First-principles data

PBEsol predicts that Fe₆PtAu [P4/mmm] (remark: without LO-TO splitting) has a highest Γ-point phonon frequency of 277 cm⁻¹.
SevenNet-0 (machine-learned potential) gives Ti₃MoCo₂ [Fmm2] (+2% [100] uniaxial strain) an E_strained − E_unstrained of 1.631 meV atom⁻¹ and a uniaxial tensile stress (negative in compression) of 1.830 GPa.
PBE+D3(BJ) gives Ta₂NbTe₆ [Cm] (+0.75% isotropic strain within the (100) plane) an average DOS within approximately ±0.2 eV of the Fermi level of 0.389 states/eV per atom, an E_strained − E_unstrained of 0.705 meV atom⁻¹ and a half-trace of the in-plane stress tensor (compression negative) of 0.583 GPa.
LDA predicts that Ca₂In₂O₅ [C2/c] has a me* of 0.21 m0.